Ba₂MgAg₃In₄ in P4̄m2 was studied in r2SCAN, where its spectral extent of optical hyperbolicity equals 0.00 eV and its avg. Im ε_inter for λ from 800 to 2500 nm equals 29.
HfPdAs in I4/mmm was studied in r2SCAN, where its shortest Hf–As distance equals 2.66 angstrom and its shortest Pd–As distance equals 2.71 angstrom.
Within r2SCAN, Ag9ZnGa2 in P4/mmm is found to have a n(Ga 4p) per atom summed over filled states of 2.6 and a normalized first moment of the occupied Ga 4p projected density of states about E_F of -3.37 eV.
Rh3Ge2 in P-3m1 was studied in r2SCAN (remark: metallic, and in good metals electrons carry most of the heat), where its Wiedemann–Franz estimate of κ_e at room temperature equals 110 W/(m K), its K/μ equals 2.76, its longitudinal elastic wave velocity (v_l) equals 5.33 km s⁻¹, its speed of sound (transverse waves) equals 2.64 km s⁻¹, its mean sound velocity v_m equals 2.96 km s⁻¹, its T_D equals 357 K and its κ_L,min equals 0.97 W/(m K).
TiI₂Cl in Cmcm was studied in r2SCAN+U+rVV10 shifted to the HSE06 gap, where its static index of refraction (electronic only) equals 2.22, its electronic dielectric constant equals 4.93, its RI at 589 nm equals 2.43, its long-wavelength refractive-index anisotropy equals 0.229, its Δn at 589 nm equals 0.343 and its direct absorption onset at α = 1 μm⁻¹ equals 2.38 eV.
HfNiGe in Pnma was studied in r2SCAN, where its elastic tensor component C11 equals 279 GPa, its elastic tensor component C12 equals 115 GPa, its elastic tensor component C13 equals 102 GPa, its elastic tensor component C22 equals 270 GPa, its elastic tensor component C23 equals 136 GPa and its elastic tensor component C33 equals 297 GPa.
Within GW (G0W0@r2SCAN), Ag₂ZnAlF₇ in Imma is found to have a calculated band-gap energy of 5.46 eV.
LaMgPd4 in F-43m was studied in r2SCAN, where its nearest-neighbour spacing d(Pd–Pd) equals 2.68 angstrom, its shortest La–Pd distance equals 3.17 angstrom and its shortest Mg–Pd distance equals 3.17 angstrom.
Within r2SCAN, LaPd4Al8 in I4/mmm is found to have an unscreened intraband plasma energy of 4.48 eV, a minimum unscreened plasma energy over polarizations of 4.13 eV, an energy of the lowest-lying plasmon of 15.16 eV, a quasi-static Q_LSPR (−ε_1/ε_2) at 633 nm of 0.14, a solar absorptance of an opaque sample of 40 % and a T_lum (film thickness 10 nm) of 25 %.
Within r2SCAN, melilite-type Dy₂Be₂GeO₇ is found to have a Bader partial charge averaged over Dy sites of 2.25 e, a Bader partial charge averaged over Be sites of 1.75 e, a Bader partial charge averaged over Ge sites of 2.49 e and a Bader partial charge averaged over O sites of -1.50 e.
Within r2SCAN, Cu₃SbS₄ in P4̄3m is found to have a K/μ of 2.85, a longitudinal elastic wave velocity (v_l) of 4.90 km s⁻¹, a speed of sound (transverse waves) of 2.40 km s⁻¹, a mean sound velocity v_m of 2.69 km s⁻¹, a T_D of 298 K and a κ_L,min of 0.75 W/(m K).
Within r2SCAN+rVV10, Ba₄TeSeI₂ in P2/m is found to have an ε″ (interband, 0.5 eV) of 9.9, an ε″ (interband, 0.75 eV) of 4.2, an ε″ (interband, 1 eV) of 1.7, an ε″ (interband, 1.25 eV) of 0.94, an ε″ (interband, 1.5 eV) of 0.70 and an ε″ (interband, 2 eV) of 0.55.
Within r2SCAN+U+rVV10, InCrF₄ in C2/m is found to have a Bader partial charge averaged over In sites of 0.91 e, a Bader partial charge averaged over Cr sites of 2.04 e and a Bader partial charge averaged over F sites of -0.74 e.
Within r2SCAN+rVV10, C₁₀H₁₇NO₅S in P1̄ is found to have an E above hull of 204 meV atom⁻¹, an energy of cohesion of 4.44 eV/atom and a ρ_calc of 1.52 g/cm³.
Within r2SCAN, Sc₃ZrZn₈ in P3m1 is found to have an electric field gradient (EFG) V_zz at zirconium nuclei of 0.73 ×10²¹ V/m², an asymmetry parameter η of the Zr EFG tensor of 0.00, a magnitude of the Zr quadrupole coupling constant of 3.10 MHz and a position of the highest-frequency peak in the zirconium NQR spectrum of 0.931 MHz.
Within r2SCAN shifted to the HSE06 gap, silver bismuth sulfide (AgBiS₂) in R3̄m is found to have an ordinary refractive index at 589 nm of 5.28 and a refractive index n_c at 589 nm of 4.49.
C₁₆H₁₂N₂O₅Pb in C2/c was studied in r2SCAN+rVV10, where its electric field gradient (EFG) V_zz at nitrogen nuclei equals -7.51 ×10²¹ V/m², its asymmetry parameter η of the N EFG tensor equals 0.13, its magnitude of the N quadrupole coupling constant equals 3.71 MHz, its position of the highest-frequency peak in the nitrogen NQR spectrum equals 2.90 MHz, its electric field gradient (EFG) V_zz at lead nuclei equals -11.3 ×10²¹ V/m² and its asymmetry parameter η of the Pb EFG tensor equals 0.96.
CsTlCu₂Se₂ in Cmcm was studied in r2SCAN+rVV10, where its electric field gradient (EFG) V_zz at copper nuclei equals -8.96 ×10²¹ V/m², its asymmetry parameter η of the Cu EFG tensor equals 0.00, its magnitude of the Cu quadrupole coupling constant equals 47.6 MHz, its position of the highest-frequency peak in the copper NQR spectrum equals 23.8 MHz, its electric field gradient (EFG) V_zz at selenium nuclei equals -11.6 ×10²¹ V/m² and its asymmetry parameter η of the Se EFG tensor equals 0.65.
Au3InBi2 in Cmcm was studied in HSE06, where its calculated energy gap including spin-orbit interaction equals 0.00 eV.
Within r2SCAN+rVV10, AgScI₄ in P2/m is found to have a n(Ag 4d) per atom summed over filled states of 9.9, a VBM-referenced center of mass of the occupied Ag 4d partial DOS of -3.01 eV, a n(Sc 3d) per atom summed over filled states of 1.6, a n(I 5p) per atom summed over filled states of 5.4 and a VBM-referenced center of mass of the occupied I 5p partial DOS of -2.60 eV.
Ba₅AgIn₄ in P4/mmm was studied in r2SCAN, where its ε″ (interband, 0.5 eV) equals 54, its ε″ (interband, 0.75 eV) equals 35, its ε″ (interband, 1 eV) equals 25, its ε″ (interband, 1.25 eV) equals 17, its ε″ (interband, 1.5 eV) equals 17 and its ε″ (interband, 2 eV) equals 13.
LaMg₂Ru in Pnma was studied in r2SCAN, where its shortest La–Ru distance equals 2.35 angstrom and its shortest Mg–Ru distance equals 2.78 angstrom.
Within r2SCAN, YPd₆Sn₄ in P6̄m2 is found to have a Bader partial charge averaged over Y sites of 1.72 e, a Bader partial charge averaged over Pd sites of -0.56 e and a Bader partial charge averaged over Sn sites of 0.41 e.
Within r2SCAN, 51R-silicon carbide is found to have an electron DOS mass m_de of 1.3 m_0, an effective density of states in the conduction band at room temperature of 3.7e+19 cm⁻³, a spacing of the two lowest CBs of 0.03 eV, a hole effective mass of 1.5 m_0, a valence band DOS mass of 2.3 m_0 and an effective density of states in the valence band at room temperature of 8.7e+19 cm⁻³. In the lab, SiC (phase not stated) shows a hole mass of 1 m_e.